First-principles data

LaGa3 [No. 221]
functional: r2SCAN
remark: doubtful
density of states within about 0.2 eV of the Fermi level: 0.475 states/eV per atom

TiMoS3Se [No. 156]
functional: LDA
remark: doubtful
density of states within about 0.2 eV of the Fermi level: 0.212 states/eV per atom